First-principles data

With HSE, we obtain for Y4Sn3Si5 [C2] (remark: doubtful: the cell and its end members may not have kept one structure) a mixing enthalpy with respect to I41/amd YSi2 and I41/amd YSn2 of 73.73 meV per atom.